DFT results

According to r²SCAN, MgHf$_3$Ir$_4$ in R$\bar{3}$m has a resistivity–mean free path product along the worst axis of 11.8 ×10⁻¹⁶ Ω m² and a spin polarisation of the current of 47 %.

According to r²SCAN, AgAu$_3$InGa in P2$_1$/m has a resistivity–mean free path product along the worst axis of 15.5 ×10⁻¹⁶ Ω m².